Simulation summary

Formula & Space group & Method & Electron density of states mass [m_e] & Effective density of conduction states at 300 K [per cm³] & Distance to the next conduction band [eV] & Hole mass [m_e] & Hole density of states mass [m_e] & Effective density of valence states at 300 K [per cm³] \\
\hline
Cs$_2$HfSc$_2$Se$_6$ & C2/m & r2SCAN+rVV10 & 1.3 & 3.8e+19 & 0.31 & 0.57 & 1.7 & 5.5e+19 \\